Simulation summary

r²SCAN gives MnZn3 (P6_3/mmc, hexagonal) a bulk modulus B_0 of 94 GPa.

r²SCAN gives Ca2Ir3Mg (P6_3/mmc, hexagonal) a ρ × λ (worst axis) of 57.1 ×10⁻¹⁶ Ω m² and a spin polarization P of the electric current of -5 %.

r²SCAN gives Al3Ca (R-3m, rhombohedral) an intraband plasma frequency of 4.28 eV, an RMS Fermi velocity of 5.74 ×10⁵ m/s, a ρλ of 16.6 ×10⁻¹⁶ Ω m², a minimum unscreened plasma frequency of 4.20 eV, an ω_p,max of 4.32 eV and a resistivity × MFP along the best axis of 16.5 ×10⁻¹⁶ Ω m².

HSE predicts that RbAuTe2 (P4/mbm) has a calculated smallest direct band-gap energy E_g,dir of 1.71 eV, a calculated energy gap including spin-orbit interaction of 1.03 eV and a calculated lowest direct bandgap including spin-orbit interaction of 1.57 eV.